Calculated properties

Task: estimate the r2SCAN result for O on As's site in zinc-blende AlAs (F-43m) (net spin 0 μB at charge +1 and 1 μB at charge 0) (remark: such barriers missed their lab check, and real ones can be far lower).
Answer: height of the crossing point above the initial-state minimum in the configuration coordinate diagram, hole capture at q = 0 0.29 eV and Marcus barrier height for hole trapping at the defect with charge 0 0.29 eV

Task: estimate the HSE06 result for Mg on Ga's site in GaAlSb2 (P-4m2) (an ordered alloy) (remark: not checked against measurements).
Answer: maximum stable charge state 0.00 e and lowest stable charge state -1 e

Q: What does DD-PBE0 on HSE06 geometries give for Tc on Ti's site in rutile TiO2 (P42/mnm) (charge +2, spin 1/2, about C2 symmetry, nucleus: O with 3 Ti at 1.93 to 1.97 Å, 5.45 Å from the atom with the most spin, mean of 4 alike)?
A: The isotropic hyperfine interaction with the oxygen-17 nucleus is -1.98 MHz, the ¹⁷O anisotropic hfi parameter (A∥ − a)/2 is -0.09 MHz, the oxygen-17 quadrupole coupling constant (QCC) is 1.46 MHz and the ∫(ρ↑ − ρ↓) dV over the atom's Voronoi cell is 0.001 electrons.

Task: estimate the rev-vdW-DF2//r²SCAN+rVV10 result for the reaction N2H4(g) → NH2* + NH2* (dissociative adsorption; NH2 goes to the Ga atom and NH2 to the N atom) at two bonded surface atoms (bare Ga and bare N) on clean GaN(10-10) (1.32 nm² cell) (remark: r2SCAN+rVV10 missed its lab check on barriers; its electronic state is in doubt).
Answer: surface reaction barrier from the adsorbed reactant, E_act 2.99 eV, transition state energy with respect to the isolated reactants 0.99 eV and barrier for the reverse reaction 2.83 eV

Task: estimate the r²SCAN+rVV10 result for the reaction O-H* + Al(OMe)3 → O-Al(OMe)2* + MeOH (first ligand exchange) on (0001) surface of α-Al2O3, hydroxylated with 15.3 bridging OH per nm² (1.37 nm² cell) (remark: not checked against measurements).
Answer: energy of adsorption of the unreacted species (exothermic taken as negative) -2.72 eV, ΔE_rxn (separated reactants → separated products) -1.48 eV, final-state energy with the by-product desorbed, referenced to the isolated reactants (best site found) -2.02 eV, E(adsorbed products before desorption) − E(separated reactants) -2.66 eV and volatile by-product desorption energy 1.18 eV

Task: estimate the PBEsol ΔSCF on r²SCAN+rVV10 geometries result for a C atom (in C2H6In; bonded to 3 H and In; one of 2 alike) of the adsorbed product of the step InMe3 → InMe2* + Me* on bare TiN(100) (coverage 0.86 per nm²) (remark: not checked against measurements; the product may have lower forms).
Answer: chemical shift ΔEb of the C 1s core level, vacuum-referenced by adding the adsorbate-free surface's work function, relative to C bound to 3 H and In in an isolated In(CH3)3 molecule -2.79 eV

Task: estimate the HSE06 on r²SCAN geometries result for a Zn atom (bonded to 4 O; 2.55 Å from the defect) at interstitial H (charge -1; as a hydroxyl; nearest metals Zn at 2.5 Å, Zn at 2.6 Å, Ga at 2.7 Å, In at 2.9 Å and Zn at 3.0 Å) in amorphous multicomponent oxide with In, Ga and Zn cations in a mole ratio of 1:1:2 (remark: such values missed their lab check; a learned potential made the glass; metals trap two of the electrons, and in HSE06 such forms are almost never as stable as charge +1; includes a lasting rearrangement of the glass).
Answer: ⁶⁷Zn NMR quadrupolar coupling parameter C_Q 19.2 MHz

Task: estimate the binary-encounter-Bethe (BEB) theory on G0W0 levels//ωB97X-D3(BJ) result for gaseous MgCl(NMe2) (name: chloro(dimethylamido)magnesium) (remark: this method missed its lab check).
Answer: peak value of the total electron ionisation cross-section Q_ion 15.0 Å²